Simulation summary

Task: estimate the MS-B86bl result for a (110) film of HfZrCSi (about 12 Å thick (on the ordered crystal's own axes), with Ge for the outermost Si).
Answer: calculated E_g 0.0 eV

Task: estimate the DFT (r2SCAN) result for the (101) surface of Ba5CaMg4 (P4/mmm) (12.7 Å film).
Answer: surface energy σ 0.5 J m-2

Q: What does hybrid DFT (HSE06) give for ordered TaW₀.₅Mo₀.₅ (F4̄3m, no. 216)?
A: The near-Fermi-level density of states (DOS, window half-width ≈ 0.4 eV) is 0.631 states/eV per atom.

Q: What does DFT (r2SCAN) give for Ir substituting for Ta (site 1 of 2) in BiTaO4 (P-1) (1 in 4)?
A: The cell parameter a is 5.563 Å, the cell parameter along the b axis is 7.684 Å, the unit-cell parameter c is 7.754 Å, the mean dopant–neighbour distance over the 6 closest atoms is 1.959 Å and the ΔV_atom/V_atom is -1.264 %.

Task: estimate the PET-OMAD-S (machine-learned potential) result for Cd₃ZnSSe₂Te (Amm2, no. 38).
Answer: isotropic aggregate V_S 1.748 km/s and elastic Debye temperature θ_D 194.7 K

Q: What does rev-vdW-DF2 give for a PbClBr(110) slab (Pnma, no. 62) (thickness t = 7.8 Å) (remark: doubtful: it includes the strain energy of another functional's geometry)?
A: The surface energy σ is 0.3 J m-2.

Task: estimate the DFT (r2SCAN) result for Al₂InNAs₂ (P3m1, no. 156).
Answer: formation energy -0.5 eV atom⁻¹

Task: estimate the DFT-PBEsol result for a Sn₃Pd₂RuMg₃(101̄0) slab (P6̄2m, no. 189) (thickness t = 19.7 Å).
Answer: work function Φ 4.3 eV